Calculated properties

[RPBE] orthorhombic cupric telluride (remark: on (001)): DFT-RPBE potential of zero charge (pzc) = -0.21 V, EDL capacitance calculated with the RPBE functional = 12.3 μF/cm²
[RPBE] Sn4InSb (R-3m, #166) (remark: on (0001)): DFT-RPBE potential of zero charge (pzc) = -0.15 V, EDL capacitance calculated with the RPBE functional = 14.2 μF/cm²
[RPBE] Ni10CsGe6 (P4/mmm, #123) (remark: on (001)): DFT-RPBE potential of zero charge (pzc) = -1.67 V, EDL capacitance calculated with the RPBE functional = 12.5 μF/cm²
[RPBE] Pb3Er8Bi5Te24 (Cm) (remark: on (001)): DFT-RPBE potential of zero charge (pzc) = 1.17 V, EDL capacitance calculated with the RPBE functional = 11.7 μF/cm²
[RPBE] Ni4O3 (P2/m, #10) (remark: on (110)): DFT-RPBE potential of zero charge (pzc) = -0.90 V, EDL capacitance calculated with the RPBE functional = 13.8 μF/cm²
[RPBE] Pd5S (I4/m, #87), face: (1 0 1) (remark: on (101)): DFT-RPBE potential of zero charge (pzc) = -0.14 V, EDL capacitance calculated with the RPBE functional = 15.0 μF/cm²